DFT results

MgO, V_Mg–N_O pair, charge -1, spin 1, about C2v symmetry, nucleus: O with 6 Mg at 2.10 to 2.11 Å, 5.93 Å from the atom with the most spin, mean of 2 alike / HSE06 / ¹⁷O A_iso -0.19 MHz / anisotropic part b of the ¹⁷O hyperfine interaction (A∥ = a_iso + 2b) -0.20 MHz / electric quadrupole interaction constant eQV_zz/h of O-17 -0.15 MHz / η 0.46 / net unpaired spin inside the atomic Voronoi polyhedron 0.002 electrons / PAW-sphere p spin population of the atom 0.002 electrons
sinoite (Si2N2O), O_N–Al_Si pair, charge -1, spin 1/2, about C1 symmetry, nucleus: O with 1 Si at 1.59 Å and 1 Al at 1.74 Å, part of the defect, 2.73 Å from the atom with the most spin / r²SCAN on HSE06 geometries (remark: this charge is never the stable one; in a test radical the isotropic part was over 25% off the all-electron value) / ¹⁷O A_iso 0.22 MHz / anisotropic part b of the ¹⁷O hyperfine interaction (A∥ = a_iso + 2b) -0.16 MHz
ordered Hf0.5Zr0.5O2 [Pc, #7], H_i–Sc_Hf pair, polar orthorhombic phase, Hf and Zr in alternate (001) planes, charge +1, spin 1/2, about C1 symmetry, nucleus: O with 1 Sc at 2.15 Å, 1 Hf at 2.26 Å and 1 Zr at 2.28 Å, with the most spin / DD-PBE0 on HSE06 geometries / ¹⁷O A_iso -42.4 MHz / anisotropic part b of the ¹⁷O hyperfine interaction (A∥ = a_iso + 2b) -118 MHz / electric quadrupole interaction constant eQV_zz/h of O-17 -13.3 MHz / net unpaired spin inside the atomic Voronoi polyhedron 0.787 electrons
cubic Y2O3 [Ia-3], Si on Y's site next to a vacancy of O, charge 0, spin 1/2, on the Y site with 6 O at a mean 2.28 Å, about C1 symmetry, nucleus: O with 1 Si at 1.69 Å and 3 Y at 2.42 to 2.47 Å, 1.69 Å from the atom with the most spin / HSE06 (remark: this charge is never the stable one) / ¹⁷O A_iso -4.97 MHz / anisotropic part b of the ¹⁷O hyperfine interaction (A∥ = a_iso + 2b) -7.28 MHz / electric quadrupole interaction constant eQV_zz/h of O-17 -2.66 MHz / η 0.28 / net unpaired spin inside the atomic Voronoi polyhedron 0.048 electrons / N_s↑ − N_s↓ in the atom's PAW sphere 0.001 electrons
baddeleyite (ZrO2), Sr_Zr–C_O pair, charge +1, spin 1/2, on the O site with 3 Zr at a mean 2.09 Å, about C1 symmetry, nucleus: O with 1 C at 1.44 Å and 4 Zr at 2.24 to 2.71 Å, 1.44 Å from the atom with the most spin / DD-PBE0 on HSE06 geometries (remark: this charge is never the stable one) / ¹⁷O A_iso -5.66 MHz / anisotropic part b of the ¹⁷O hyperfine interaction (A∥ = a_iso + 2b) -8.58 MHz / electric quadrupole interaction constant eQV_zz/h of O-17 -6.45 MHz / net unpaired spin inside the atomic Voronoi polyhedron 0.061 electrons
ZnO, Ga_Zn–Ag_Zn pair, charge +1, spin 1/2, about C1 symmetry, nucleus: O with 4 Zn at 1.97 to 2.02 Å, 3.04 Å from the atom with the most spin / PBEsol on HSE06 geometries / ¹⁷O A_iso -11.5 MHz / anisotropic part b of the ¹⁷O hyperfine interaction (A∥ = a_iso + 2b) -2.35 MHz / electric quadrupole interaction constant eQV_zz/h of O-17 0.36 MHz / net unpaired spin inside the atomic Voronoi polyhedron 0.017 electrons
β-Ga2O3 [C2/m, #12], Ge_Ga–Fe_Ga pair, charge +1, spin 5/2, on the Ga site with 4 O at a mean 1.84 Å and the Ga site with 6 O at a mean 2.00 Å, about C1 symmetry, nucleus: O with 3 Ga at 1.87 to 2.09 Å and 1 Fe at 2.05 Å, 2.05 Å from the atom with the most spin / r²SCAN on HSE06 geometries (remark: in a test radical the isotropic part was over 25% off the all-electron value) / ¹⁷O A_iso -11.4 MHz / anisotropic part b of the ¹⁷O hyperfine interaction (A∥ = a_iso + 2b) -3.01 MHz
monoclinic HfO2 [P21/c], Nb on Hf's site next to Y on Hf's site, charge +1, spin 1/2, about C1 symmetry, nucleus: O with 2 Hf at 2.14 to 2.16 Å and 1 Y at 2.37 Å, with the most spin / HSE06 / ¹⁷O A_iso -44.1 MHz / anisotropic part b of the ¹⁷O hyperfine interaction (A∥ = a_iso + 2b) -119 MHz / electric quadrupole interaction constant eQV_zz/h of O-17 -14.3 MHz / η 0.29 / net unpaired spin inside the atomic Voronoi polyhedron 0.802 electrons / N_s↑ − N_s↓ in the atom's PAW sphere 0.011 electrons
alpha-Al2O3, O_i–Ge_Al pair, charge 0, spin 1/2, about C1 symmetry, nucleus: O with 4 Al at 1.82 to 1.99 Å, 2.16 Å from the atom with the most spin / r²SCAN on HSE06 geometries (remark: this charge is never the stable one; in a test radical the isotropic part was over 25% off the all-electron value) / ¹⁷O A_iso -33.0 MHz / anisotropic part b of the ¹⁷O hyperfine interaction (A∥ = a_iso + 2b) -8.78 MHz
A-La2O3, O_i–Zr_La pair, charge +2, spin 1/2, about C1 symmetry, nucleus: O with 1 O at 1.33 Å and 4 La at 2.60 to 2.82 Å, 1.33 Å from the atom with the most spin / r²SCAN on HSE06 geometries (remark: in a test radical the isotropic part was over 25% off the all-electron value) / ¹⁷O A_iso -42.5 MHz / anisotropic part b of the ¹⁷O hyperfine interaction (A∥ = a_iso + 2b) -55.3 MHz
zircon (ZrSiO4), La_Zr, charge 0, spin 1/2, about C1 symmetry, nucleus: O with 1 Si at 1.59 Å, 1 Zr at 2.13 Å and 1 La at 2.46 Å, 2.43 Å from the atom with the most spin / DD-PBE0 on HSE06 geometries (remark: the defect's images may have set the spin's place) / ¹⁷O A_iso -4.97 MHz / anisotropic part b of the ¹⁷O hyperfine interaction (A∥ = a_iso + 2b) -15.2 MHz / electric quadrupole interaction constant eQV_zz/h of O-17 3.48 MHz / net unpaired spin inside the atomic Voronoi polyhedron 0.083 electrons
quartz (SiO2) [P3221, #154], Cd_Si, charge +2, spin 2, about C2 symmetry, nucleus: O with 1 Si at 1.68 Å and 1 Cd at 2.13 Å, with the most spin, mean of 4 alike / HSE06 (remark: a lower, rearranged state exists; the ground state is unsure) / ¹⁷O A_iso -11.9 MHz / anisotropic part b of the ¹⁷O hyperfine interaction (A∥ = a_iso + 2b) -32.1 MHz / electric quadrupole interaction constant eQV_zz/h of O-17 -13.7 MHz / η 0.42 / net unpaired spin inside the atomic Voronoi polyhedron 0.867 electrons / N_s↑ − N_s↓ in the atom's PAW sphere 0.013 electrons
hafnon (HfSiO4), V_O–Ti_Hf pair, charge +1, spin 1/2, about Cs symmetry, nucleus: O with 1 Si at 1.65 Å, 1 Hf at 2.19 Å and 1 Ti at 2.19 Å, 2.19 Å from the atom with the most spin / PBEsol on HSE06 geometries / ¹⁷O A_iso 6.64 MHz / anisotropic part b of the ¹⁷O hyperfine interaction (A∥ = a_iso + 2b) -1.42 MHz / net unpaired spin inside the atomic Voronoi polyhedron 0.028 electrons
rutile (TiO2), Co_Ti, charge 0, spin 1/2, about C1 symmetry, nucleus: O with 1 Co at 1.89 Å and 2 Ti at 1.92 to 1.98 Å, 1.89 Å from the atom with the most spin, mean of 3 alike / DD-PBE0 on HSE06 geometries (remark: a lower, rearranged state exists) / ¹⁷O A_iso -2.02 MHz / anisotropic part b of the ¹⁷O hyperfine interaction (A∥ = a_iso + 2b) 5.75 MHz / electric quadrupole interaction constant eQV_zz/h of O-17 -5.39 MHz / net unpaired spin inside the atomic Voronoi polyhedron 0.002 electrons